First-principles data

Crystal	Symmetry	Theory	Result
Cu2Au8Ga	C2/m	r²SCAN	interband contribution to ε_2 at 0.5 eV 101; interband contribution to ε_2 at 0.75 eV 55; interband contribution to ε_2 at 1 eV 24; interband contribution to ε_2 at 1.25 eV 15; interband contribution to ε_2 at 1.5 eV 11; interband contribution to ε_2 at 2 eV 7.8
Mg3CdCl8	R-3m	r2SCAN+rVV10	electron density-of-states effective mass 0.49 mₑ; electron effective density of states (Nc) at room temperature 8.7e+18 cm^-3; energy difference between the first and second conduction bands 1.50 eV; m_h* 2.5 mₑ; m_dh* 7.9 mₑ; effective density of states at the valence band edge at room temperature 5.6e+20 cm^-3
Rb2AlNp3O12	R-3m	r²SCAN	first-neighbor distance r(Al–O) 1.89 Å; first-neighbor distance r(Np–O) 1.91 Å; first-neighbor distance r(Rb–O) 3.21 Å
La3Ag2Al9	Immm	r²SCAN	elastic constant C11 148 GPa; elastic constant C12 51.3 GPa; elastic constant C13 40.8 GPa; elastic constant C22 114 GPa; elastic constant C23 58.2 GPa; elastic constant C33 128 GPa
TiTaS3	P2_1/m	r²SCAN	elastic constant C11 126 GPa; elastic constant C12 45.6 GPa; elastic constant C13 68.5 GPa; elastic constant C22 177 GPa; elastic constant C23 57.9 GPa; elastic constant C33 181 GPa
MnTi5(PO4)6	P1	r2SCAN+U shifted to the HSE06 gap	n(589 nm) at 35° from the a axis 1.48; n(589 nm) at 56° from the a axis 1.87; refractive index (589 nm, 53° from c) 1.89
C28H26Cu2N6S4	P-1	r2SCAN+rVV10	energy above the ground-state hull 202 meV/atom; cohesion energy 4.94 eV atom⁻¹; D_calc 1.70 g/cm3
Ti3PtN	I4/mcm	r²SCAN	mean imaginary dielectric constant ε₂ due to interband transitions at wavelengths of 800 to 2500 nm 33
Ti3PdO	Pm-3m	r²SCAN	unscreened free-carrier plasma energy ħω_p 3.52 eV; ħω of the lowest plasmon 8.73 eV; solar absorptivity of the opaque material 42 %; visible light transmittance of a 10 nm film 22 %; mean imaginary dielectric constant ε₂ due to interband transitions at wavelengths of 800 to 2500 nm 39
LiBaRu2O8	C2/m	r²SCAN	volume magnetization μ_0M 0.19 T; P(E_F) 100 %
Zr2Pd3Cu	P4mm	r²SCAN	interband contribution to ε_2 at 3 eV 15; interband contribution to ε_2 at 5 eV 12
Mn2CrSi	Fm-3m	r²SCAN	unscreened free-carrier plasma energy ħω_p 3.90 eV; ħω of the lowest plasmon 17.36 eV; solar absorptivity of the opaque material 49 %; visible light transmittance of a 10 nm film 28 %; mean imaginary dielectric constant ε₂ due to interband transitions at wavelengths of 800 to 2500 nm 17
BaPd2Al	Pmmn	r²SCAN	Ba-5d N(E_F) per eV per Ba atom 0.29; Pd-4d N(E_F) per eV per Pd atom 0.11; Al-3p N(E_F) per eV per Al atom 0.51
MgPt6Bi	P4/mmm	r²SCAN	L* value 82; a* value 0.00; yellowness (b*) -1; CIELAB chroma 1
Na2NpPuCl8	P2/m	r2SCAN+rVV10	energy above the ground-state hull 75 meV/atom; cohesion energy 4.10 eV atom⁻¹; D_calc 3.98 g/cm3
Ca3SnSi2O9	P2_1/c	r2SCAN+SOC	magnitude of the valence-band spin splitting 0.00 meV; k-linear spin-splitting coefficient of the valence band 0.00 eV Å; spin-splitting energy ΔE (CB) 0.00 meV; conduction-band spin-splitting constant α 0.00 eV Å